Calculated properties

[DD-r²SCAN] baddeleyite-type HfO₂, H-H pair (Hᵢ–Hᵢ), net spin 1 μB at charge -1 and 0 μB at charge -2, in a metastable form at charge -2 (remark: one charge is never the lowest (negative U); the pair isn't bound at some charges; such values missed their lab check): vertical photoionization energy (electron release from charge -2) = 4.90 eV
[HSE06] InGaZnO4 (P2/m), Zn on Ga's site next to a vacancy of O, with its cations ordered, on the O site with 2 Ga + 2 Zn neighbours at a mean 1.99 Å, net spin 1 μB at charge 0 and 0 μB at charge -1 (remark: one charge is never the lowest (negative U); such energies were too low in their lab check): vertical photoionization energy (electron release from charge -1) = 1.36 eV, vertical emission energy if radiative (hole capture at charge -1) = 1.66 eV
[DD-r²SCAN] monoclinic ZrO₂ (P2₁/c), Ge atom occupying a Zr lattice site (GeZr), net spin 0 μB at charge 0 and 1 μB at charge -1 (remark: one charge is never the lowest (negative U); such values missed their lab check): vertical photoionization energy (electron release from charge -1) = 3.70 eV
[HISS] alpha-Al2O3 (R-3c), P on Al's site, net spin 0 μB at charge +2 and 1 μB at charge +1 (remark: one charge is never the lowest (negative U); such values missed their lab check): vertical photoionization energy (electron release from charge +1) = 6.76 eV, vertical emission energy if radiative (hole capture at charge +1) = 2.68 eV
[HISS] HfZrO4 (Pc), Y on Hf's site, net spin 2 μB at charge +1 and 1 μB at charge 0, in a metastable form at charge 0 (remark: the same atoms are lower as another defect; the host also self-traps holes; such values missed their lab check): vertical photoionization energy (hole release from charge +1) = 2.39 eV
[DD-r²SCAN] cubic In₂O₃, vanadium atom occupying an In lattice site, on the In site with 6 O neighbours at a mean 2.19 Å, net spin 1 μB at charge +1 and 2 μB at charge 0 (remark: such values missed their lab check): vertical photoionization energy (electron release from charge 0) = 2.12 eV
[DD-r²SCAN] beta-Si₃N₄, Ge atom occupying a N lattice site (GeN), on the N site with 3 Si neighbours at a mean 1.74 Å, net spin 1 μB at charge -2 and 0 μB at charge -3 (remark: it has rearranged away from the named sites; one charge is never the lowest (negative U); such values missed their lab check): vertical photoionization energy (electron release from charge -3) = 2.90 eV, vertical emission energy if radiative (hole capture at charge -3) = 4.05 eV
[HISS] wurtzite GaN, Ge-H pair (Ge_Ga–Hᵢ), net spin 0 μB at charge +2 and 1 μB at charge +1, in a metastable form at charge +2 (remark: one charge is never the lowest (negative U); the pair isn't bound at some charges; such values missed their lab check): vertical photoionization energy (electron release from charge +1) = 2.78 eV, vertical emission energy if radiative (hole capture at charge +1) = 1.28 eV